DFT results

Q: What does r2SCAN give for InZr2SiN5 [Pbcn]?
A: The formation energy per atom is -1.15 eV/atom.